Calculated properties

LAK on r²SCAN geometries predicts that Re-substituted InGaZnO4 (R3m, 11.1% of the Zn sublattice, 1.4×10²¹ cm⁻³) (crystal with Ga and Zn in separate layers, periodic array of neutral dopants, at the undoped r2SCAN lattice, site symmetry 1, no spin-orbit coupling) (remark: not checked against measurements; another form is close in energy, and other methods may prefer it) has a computed mean energy of the fourth-lowest majority-spin impurity band in the gap (above the valence band edge) of 2.13 eV, a computed bottom of the fourth-lowest majority-spin impurity band in the gap (above the valence band edge) of 2.08 eV, a computed top of the fourth-lowest majority-spin impurity band in the gap (above the valence band edge) of 2.19 eV, a filling of the fourth-lowest majority-spin impurity band in the gap of 100 %, a share on Re of the fourth-lowest majority-spin impurity band in the gap of 64 % and a share on Re's neighbors of the fourth-lowest majority-spin impurity band in the gap of 24 %.